Relaxed structures from a DFT study of Te on P's site at the In core of the 90° Shockley partial in InP (F-43m)

They can include metastable forms and reference structures, such as a clean host or a free molecule. Learned potentials proposed many of the starting structures, and made any amorphous part.

The defect in the dipole's cell (In288P287Te, charge -1), relaxed in r2SCAN with forces of up to 0.10 eV/Å left:
576
Lattice="20.4103 -20.5032 0.021 22.9027 20.5032 -0.0398 0 0 16.707" pbc="T T T"
P 21.219 -17.518 0.019
In 23.61 -16.653 0.018
P 16.278 -14.094 0.018
In 18.694 -13.241 0.015
P 11.415 -10.673 0.026
P 18.672 -10.676 0.008
In 21.085 -9.823 0.004
P 21.132 -7.262 0.001
In 8.944 -6.379 0.02
In 30.697 -6.429 0.01
P 30.764 -3.875 -0.008
P 37.683 -3.915 -0.003
P 8.844 -3.819 0.017
P 16.475 -3.838 -0.002
In 3.958 -2.977 0.014
In 18.928 -2.987 -0.005
In 1.124 0.432 0.027
In 8.17 0.433 0.039
P 36.877 2.935 0.003
In 39.285 3.845 -0.014
P 24.604 6.423 -0.012
P 31.883 6.356 0.033
P 17.453 6.467 -0.006
In 34.306 7.241 -0.002
In 19.847 7.301 -0.013
In 27.028 7.264 -0.005
P 19.844 9.847 -0.004
P 27.053 9.827 -0.007
In 15.044 10.645 0.018
In 22.241 10.701 -0.012
In 29.472 10.681 0.007
P 29.434 13.246 -0.012
P 22.182 13.254 -0.014
In 17.386 14.046 -0.009
In 24.585 14.107 -0.018
P 24.455 16.662 -0.028
In 19.628 17.502 -0.023
P 3.55 -0.438 0.087
In 14.665 0.635 0.139
In 31.881 3.77 0.093
P 15.003 13.185 0.069
In 33.16 -3.053 0.237
P 33.91 -0.617 0.848
In 12.088 0.748 1.116
P 35.988 -0.597 1.798
P 12.739 -3.759 1.933
In 12.67 -6.346 2.022
P 30.024 -0.491 1.983
In 25.388 0.445 1.986
P 11.433 3.073 1.983
In 6.745 3.912 2.031
In 13.797 3.976 2.017
In 9.063 7.295 2.027
P 17.622 -17.509 2.107
In 20.027 -16.649 2.108
P 19.911 -14.093 2.1
P 27.082 -14.049 2.067
In 15.024 -13.276 2.107
In 22.314 -13.24 2.096
P 15.034 -10.692 2.099
P 22.283 -10.682 2.089
P 29.449 -10.671 2.072
In 31.86 -9.885 2.08
In 10.21 -9.781 2.119
In 17.459 -9.829 2.098
In 24.681 -9.817 2.087
P 31.845 -7.354 2.08
P 17.513 -7.258 2.1
P 24.716 -7.264 2.082
P 10.221 -7.191 2.108
In 19.941 -6.406 2.092
In 27.117 -6.416 2.078
P 27.218 -3.862 2.066
P 5.212 -3.819 2.115
P 20.095 -3.844 2.093
In 36.514 -3.099 2.102
In 22.523 -2.966 2.074
In 29.617 -3.028 2.075
In 7.627 -2.924 2.13
In 15.272 -2.943 2.071
P 15.934 -0.443 2.085
P 22.943 -0.427 2.056
In 4.791 0.435 2.149
In 18.318 0.44 2.082
In 40.848 0.443 2.066
P 4.392 2.98 2.08
P 18.521 2.997 2.075
P 25.713 2.992 2.056
In 35.546 3.703 2.093
In 28.175 3.816 2.062
In 20.919 3.865 2.075
P 35.507 6.311 2.074
P 21.011 6.421 2.079
P 28.244 6.388 2.076
P 13.848 6.5 2.071
In 30.68 7.231 2.125
In 16.256 7.285 2.082
In 23.415 7.284 2.079
P 16.247 9.823 2.103
P 23.437 9.843 2.08
P 30.7 9.816 2.095
In 18.638 10.679 2.086
In 25.848 10.697 2.08
P 18.581 13.227 2.088
P 25.806 13.259 2.075
In 20.968 14.094 2.076
In 28.219 14.122 2.078
P 20.835 16.645 2.063
In 23.219 17.514 2.058
P 22.85 20.06 2.061
In 34.227 -6.517 2.203
P 33.036 2.873 2.229
P 7.255 -0.379 2.264
P 34.164 -3.989 2.356
In 32.356 0.387 2.61
Te 12.312 -0.431 3.811
In 28.831 0.422 4.029
In 37.121 0.414 4.004
P 30.638 -4.062 4.145
In 11.54 -3.175 4.117
P 26.438 -0.438 4.125
P 39.605 -0.439 4.101
P 7.871 3.117 4.143
P 14.95 3.064 4.114
In 39.282 3.833 4.149
In 10.263 3.939 4.11
In 24.515 3.856 4.148
P 10.261 6.478 4.11
In 19.64 17.53 4.146
P 21.228 -17.517 4.194
In 23.623 -16.658 4.193
P 16.276 -14.105 4.189
P 23.505 -14.104 4.184
In 18.692 -13.248 4.186
In 25.896 -13.244 4.174
P 11.417 -10.687 4.2
P 18.674 -10.685 4.182
P 25.852 -10.695 4.173
In 28.249 -9.863 4.164
In 13.83 -9.784 4.179
In 21.086 -9.831 4.177
P 21.136 -7.271 4.173
P 28.247 -7.325 4.166
P 13.855 -7.194 4.159
In 30.66 -6.579 4.173
In 16.305 -6.377 4.184
In 23.541 -6.4 4.168
In 8.995 -6.304 4.204
P 37.7 -3.892 4.201
P 16.433 -3.806 4.189
P 23.68 -3.845 4.161
P 8.984 -3.695 4.215
In 3.929 -2.989 4.194
In 18.905 -2.963 4.174
In 26.089 -2.983 4.153
P 3.542 -0.445 4.185
P 19.357 -0.429 4.226
In 1.132 0.434 4.168
In 21.793 0.442 4.169
In 14.967 0.531 4.195
P 29.36 2.945 4.174
P 22.092 2.991 4.16
P 36.855 2.966 4.167
In 17.358 3.879 4.158
P 31.878 6.348 4.234
P 17.423 6.425 4.173
P 24.616 6.418 4.16
In 34.309 7.224 4.168
In 12.655 7.301 4.162
In 19.822 7.273 4.167
In 27.038 7.272 4.161
P 12.641 9.834 4.166
P 19.831 9.823 4.171
P 27.071 9.841 4.164
In 15.051 10.629 4.2
In 22.227 10.687 4.169
In 29.492 10.709 4.176
P 15.022 13.161 4.246
P 22.171 13.242 4.165
P 29.479 13.29 4.165
In 17.387 14.062 4.182
In 24.572 14.096 4.162
P 24.433 16.649 4.151
In 31.863 3.761 4.313
In 32.934 -3.111 4.436
In 8.3 0.602 4.41
P 32.248 -0.635 5.075
In 10.683 0.668 5.848
P 30.174 -0.637 5.935
In 29.582 -3.125 6.222
P 36.133 -0.484 6.156
In 40.837 0.431 6.181
In 25.355 0.46 6.24
P 25.694 3.004 6.247
P 11.44 3.078 6.191
In 20.905 3.849 6.245
In 13.84 3.884 6.245
In 28.141 3.851 6.237
P 13.837 6.432 6.236
In 9.066 7.282 6.213
In 23.411 7.269 6.248
P 25.793 13.238 6.249
P 20.834 16.654 6.239
In 23.22 17.524 6.241
P 22.87 20.073 6.22
P 17.604 -17.517 6.28
In 20.013 -16.661 6.281
P 19.901 -14.101 6.277
P 27.083 -14.062 6.275
In 15.066 -13.234 6.277
In 22.306 -13.249 6.272
P 15.051 -10.663 6.264
P 22.274 -10.69 6.268
P 29.45 -10.678 6.252
In 31.853 -9.865 6.279
In 10.214 -9.787 6.29
In 17.474 -9.818 6.268
In 24.672 -9.826 6.257
P 17.524 -7.255 6.258
P 24.703 -7.274 6.258
P 31.842 -7.332 6.285
P 10.223 -7.196 6.29
In 34.235 -6.511 6.349
In 19.949 -6.405 6.259
In 27.106 -6.446 6.257
In 12.669 -6.343 6.287
P 5.18 -3.855 6.276
P 27.185 -3.896 6.252
P 20.1 -3.848 6.252
P 12.737 -3.75 6.301
In 22.526 -2.975 6.252
In 36.497 -3.024 6.271
In 7.58 -2.936 6.303
In 15.25 -2.914 6.287
P 6.97 -0.444 6.347
P 22.945 -0.437 6.253
In 4.601 0.424 6.317
In 18.16 0.44 6.322
P 4.381 2.984 6.268
P 18.495 2.987 6.252
In 35.633 3.832 6.285
In 6.75 3.894 6.268
P 21.004 6.408 6.254
P 28.234 6.413 6.258
P 35.553 6.399 6.261
In 16.235 7.263 6.267
In 30.669 7.255 6.302
P 16.241 9.806 6.287
P 23.431 9.828 6.254
P 30.697 9.832 6.272
In 18.634 10.664 6.261
In 25.843 10.678 6.253
P 18.587 13.211 6.262
In 20.967 14.099 6.253
In 28.204 14.094 6.251
P 34.18 -3.978 6.447
P 15.689 -0.373 6.43
P 33.214 2.933 6.406
In 33.805 0.436 6.801
P 10.531 -0.462 8.137
In 29.126 0.428 8.162
In 37.341 0.388 8.216
In 25.89 -13.196 8.347
P 25.869 -10.65 8.346
In 28.273 -9.818 8.339
P 28.295 -7.269 8.346
P 13.897 -7.246 8.346
In 23.542 -6.398 8.348
P 30.763 -3.876 8.345
P 16.474 -3.837 8.34
P 23.688 -3.839 8.342
In 18.926 -2.988 8.347
In 26.097 -2.957 8.333
In 11.254 -2.934 8.287
P 26.629 -0.433 8.253
P 39.745 -0.448 8.306
In 21.782 0.446 8.328
P 7.938 2.988 8.331
P 22.079 2.994 8.338
P 29.397 2.972 8.301
P 15.016 3.114 8.342
In 39.284 3.844 8.338
In 10.29 3.924 8.296
In 17.393 3.914 8.347
In 24.501 3.866 8.335
P 24.603 6.422 8.343
P 10.253 6.462 8.303
In 12.657 7.267 8.325
In 19.838 7.293 8.344
In 27.027 7.262 8.35
P 12.648 9.803 8.332
P 27.051 9.825 8.348
In 22.237 10.696 8.343
P 29.431 13.242 8.346
P 22.178 13.25 8.341
In 17.384 14.045 8.346
In 24.58 14.102 8.339
P 24.449 16.657 8.328
In 19.627 17.502 8.33
P 21.217 -17.518 8.372
In 23.608 -16.653 8.371
P 16.278 -14.095 8.371
P 23.509 -14.095 8.36
In 18.694 -13.241 8.368
P 11.415 -10.674 8.385
P 18.672 -10.677 8.361
In 13.841 -9.819 8.363
In 21.085 -9.824 8.356
P 21.132 -7.262 8.353
In 8.941 -6.384 8.38
In 16.331 -6.396 8.351
In 30.696 -6.43 8.363
P 37.681 -3.915 8.351
P 8.838 -3.826 8.387
In 3.951 -2.982 8.377
P 19.38 -0.456 8.351
P 3.53 -0.444 8.441
In 1.109 0.43 8.378
In 8.136 0.411 8.434
P 36.877 2.934 8.356
In 31.882 3.769 8.448
P 31.883 6.355 8.388
P 17.445 6.453 8.352
In 34.306 7.24 8.354
P 19.84 9.84 8.351
In 15.043 10.642 8.375
In 29.47 10.677 8.363
P 15.002 13.183 8.424
In 14.535 0.609 8.547
In 33.159 -3.053 8.589
P 33.909 -0.618 9.2
In 12.06 0.608 9.846
P 35.989 -0.595 10.157
P 12.753 -3.726 10.293
P 30.026 -0.491 10.337
In 25.394 0.445 10.338
P 27.08 -14.051 10.42
In 22.313 -13.239 10.448
P 22.282 -10.682 10.442
P 29.447 -10.669 10.426
In 31.858 -9.884 10.434
In 24.681 -9.817 10.439
P 31.845 -7.353 10.433
P 24.715 -7.264 10.434
In 19.941 -6.407 10.444
In 27.116 -6.416 10.428
In 12.667 -6.309 10.393
P 27.218 -3.862 10.419
P 20.094 -3.846 10.446
In 22.521 -2.967 10.427
In 29.617 -3.027 10.428
In 15.277 -2.923 10.412
P 22.951 -0.429 10.407
In 40.845 0.442 10.42
P 4.389 2.984 10.434
P 18.515 2.987 10.432
P 25.716 2.992 10.409
P 11.431 3.051 10.375
In 35.547 3.703 10.448
In 28.177 3.818 10.415
In 6.748 3.908 10.389
In 20.91 3.861 10.431
In 13.792 3.958 10.401
P 35.508 6.311 10.429
P 21.008 6.417 10.433
P 28.247 6.39 10.431
P 13.844 6.487 10.43
In 9.06 7.297 10.385
In 16.25 7.276 10.44
In 23.411 7.282 10.434
P 23.436 9.841 10.434
In 18.634 10.675 10.441
In 25.847 10.696 10.436
P 18.579 13.223 10.442
P 25.807 13.257 10.43
In 20.965 14.091 10.431
In 28.221 14.123 10.439
P 20.832 16.643 10.418
In 23.215 17.512 10.414
P 22.844 20.058 10.417
P 17.62 -17.51 10.459
In 20.024 -16.649 10.461
P 19.91 -14.092 10.453
In 15.026 -13.277 10.462
P 15.037 -10.693 10.456
In 10.213 -9.77 10.476
In 17.46 -9.827 10.452
P 17.514 -7.257 10.453
P 10.227 -7.179 10.466
P 5.215 -3.82 10.473
In 36.514 -3.096 10.456
In 7.633 -2.921 10.514
P 15.907 -0.436 10.455
In 4.757 0.437 10.506
In 18.282 0.433 10.453
In 30.682 7.236 10.48
P 16.245 9.816 10.458
P 30.704 9.822 10.45
In 34.226 -6.516 10.557
P 7.2 -0.385 10.636
P 33.037 2.872 10.584
P 34.165 -3.988 10.708
In 32.358 0.386 10.963
P 12.343 -0.426 12.214
In 11.639 -2.887 12.449
In 28.834 0.423 12.384
In 37.127 0.414 12.357
P 21.224 -17.516 12.547
In 23.619 -16.655 12.545
P 16.279 -14.107 12.543
P 23.503 -14.101 12.537
In 18.693 -13.247 12.54
In 25.895 -13.243 12.526
P 18.675 -10.684 12.535
P 25.851 -10.693 12.525
In 28.246 -9.857 12.515
In 13.831 -9.777 12.532
In 21.087 -9.83 12.531
P 21.136 -7.271 12.527
P 28.246 -7.32 12.519
P 13.859 -7.188 12.511
In 30.66 -6.577 12.526
In 16.308 -6.369 12.536
In 23.542 -6.4 12.521
P 30.639 -4.06 12.499
P 16.429 -3.803 12.539
P 23.679 -3.845 12.515
In 3.929 -2.99 12.549
In 18.898 -2.966 12.527
In 26.088 -2.983 12.507
P 3.527 -0.447 12.548
P 26.442 -0.438 12.479
P 39.609 -0.438 12.459
In 1.122 0.434 12.526
In 14.733 0.414 12.537
In 21.801 0.441 12.519
P 29.362 2.946 12.527
P 14.932 2.983 12.469
P 22.097 2.991 12.51
P 36.857 2.966 12.522
P 7.873 3.122 12.499
In 17.323 3.843 12.51
In 39.283 3.833 12.503
In 24.519 3.859 12.5
In 10.266 3.952 12.473
P 17.413 6.398 12.526
P 24.621 6.422 12.513
P 10.258 6.49 12.471
In 34.31 7.228 12.521
In 12.654 7.304 12.516
In 19.809 7.26 12.52
In 27.043 7.28 12.514
P 12.641 9.838 12.519
P 19.827 9.814 12.524
P 27.081 9.851 12.517
In 22.223 10.683 12.522
In 29.503 10.731 12.53
P 22.17 13.238 12.519
P 29.507 13.316 12.518
In 17.387 14.063 12.536
In 24.571 14.094 12.516
P 24.432 16.648 12.505
In 19.64 17.53 12.501
P 11.419 -10.682 12.554
In 9.025 -6.238 12.556
P 37.7 -3.892 12.554
P 9.065 -3.627 12.564
P 19.372 -0.436 12.57
P 31.879 6.35 12.588
In 15.051 10.63 12.553
P 15.022 13.162 12.6
In 8.332 0.604 12.733
In 31.865 3.763 12.667
In 32.935 -3.109 12.788
P 32.251 -0.634 13.43
In 10.825 0.595 13.952
P 30.176 -0.635 14.291
P 36.136 -0.483 14.509
In 40.84 0.432 14.539
P 11.435 3.034 14.534
P 17.605 -17.517 14.635
In 20.014 -16.66 14.635
P 19.901 -14.1 14.631
P 27.08 -14.055 14.628
In 15.068 -13.234 14.63
In 22.306 -13.248 14.627
P 15.053 -10.663 14.613
P 22.275 -10.689 14.623
P 29.447 -10.664 14.605
In 31.853 -9.86 14.631
In 10.216 -9.773 14.64
In 17.475 -9.816 14.622
In 24.672 -9.825 14.611
P 17.525 -7.253 14.611
P 24.703 -7.273 14.612
P 31.843 -7.327 14.638
P 10.229 -7.181 14.638
In 19.95 -6.405 14.613
In 27.106 -6.444 14.611
In 12.668 -6.308 14.62
P 27.185 -3.894 14.606
P 5.199 -3.842 14.625
P 20.098 -3.848 14.606
P 12.744 -3.719 14.63
In 29.582 -3.123 14.575
In 22.525 -2.975 14.606
In 36.498 -3.023 14.625
In 7.605 -2.914 14.623
P 22.951 -0.438 14.604
In 18.16 0.44 14.643
In 25.359 0.461 14.593
P 4.378 2.988 14.62
P 18.501 2.986 14.598
P 25.697 3.005 14.6
In 35.635 3.833 14.638
In 6.745 3.9 14.612
In 13.822 3.874 14.562
In 20.908 3.85 14.593
In 28.143 3.854 14.59
P 13.837 6.425 14.585
P 21.007 6.409 14.605
P 28.237 6.417 14.61
P 35.555 6.4 14.614
In 9.059 7.299 14.562
In 16.234 7.259 14.613
In 23.413 7.272 14.599
P 16.241 9.803 14.639
P 23.435 9.831 14.606
P 30.701 9.84 14.624
In 18.634 10.662 14.612
In 25.847 10.684 14.605
P 18.587 13.21 14.614
P 25.801 13.244 14.6
In 20.967 14.099 14.605
In 28.213 14.107 14.597
P 20.835 16.654 14.592
In 23.22 17.525 14.594
P 22.872 20.074 14.582
In 34.235 -6.509 14.702
In 15.25 -2.921 14.65
P 6.987 -0.423 14.678
P 15.706 -0.386 14.737
In 4.615 0.43 14.662
In 30.671 7.262 14.654
P 34.181 -3.976 14.8
P 33.216 2.934 14.76
In 33.81 0.438 15.154
P 10.526 -0.473 16.303
In 29.123 0.429 16.515
In 11.261 -2.928 16.615
P 26.626 -0.433 16.609
In 37.343 0.39 16.568
In 10.281 3.943 16.608
P 10.254 6.477 16.644
P 23.509 -14.094 16.716
In 25.888 -13.193 16.7
P 25.869 -10.648 16.701
In 13.841 -9.819 16.708
In 28.272 -9.814 16.695
P 28.296 -7.265 16.701
P 13.897 -7.246 16.676
In 16.332 -6.399 16.706
In 23.542 -6.398 16.703
P 23.687 -3.838 16.696
In 26.096 -2.956 16.687
P 19.384 -0.454 16.682
P 39.746 -0.448 16.662
In 21.787 0.447 16.675
P 7.934 3.002 16.679
P 22.082 2.996 16.688
P 29.396 2.973 16.654
P 15.036 3.149 16.671
In 17.415 3.932 16.689
In 24.503 3.868 16.687
In 12.66 7.273 16.668
P 12.649 9.808 16.682
